anti-CdCl2-type Cs<sub>2</sub>O(11-20) surface, 10.3 Å thick film
functional: LDA
remark: doubtful: it includes the strain energy of another functional's geometry
surface energy: 0.28 J/m²

AuYMg<sub>2</sub> (F-43m, #216), Ca atom occupying an Y lattice site (Ca<sub>Y</sub>), 1-in-8 replacement
functional: optPBE-vdW
density of states within about 0.4 eV of the Fermi level: 0.556 states/eV per atom

MoW<sub>2</sub>TaS<sub>8</sub> (P1, #1), neutral antisite S on the W sublattice (S<sub>W</sub>) (site 1 of 2), 24-atom simulation cell, with respect to the elemental phases
functional: optB88-vdW
remark: doubtful: it includes the strain energy of another functional's geometry
formation energy: 4.48 eV

CuPd<sub>2</sub>Ta(110) surface (P4/mmm, #123), 10.0 Å thick film
functional: r²SCAN+SOC
work function: 4.48 eV

CoIrTiSi(110) surface (F-43m, #216), 6.3 Å thick film
functional: r2SCAN
remark: not the ground state
density of states within about 0.2 eV of the Fermi level: 0.443 states/eV per atom
spin polarisation near the Fermi level: 9.18 %
largest spin moment on one atom: 1.376 μB

Ga<sub>2</sub>PtIrLa (Cmme, #67), Au atom occupying a Pt lattice site (Au<sub>Pt</sub>), 1-in-6 replacement
functional: PBEsol
substitution energy: 0.76 eV

Mn<sub>5</sub>Li<sub>7</sub>O<sub>12</sub> (P2/m, #10)
functional: PBEsol
density of states within about 0.4 eV of the Fermi level: 0.279 states/eV per atom
spin polarisation near the Fermi level: -95.69 %
largest spin moment on one atom: 2.177 μB

Ru2Ag3AuO10 (Pmm2)
functional: HSE06+D3(BJ)
remark: doubtful: a missing or small moment may come from starting with too little spin, or none
magnetic moment: 0.00 μB per atom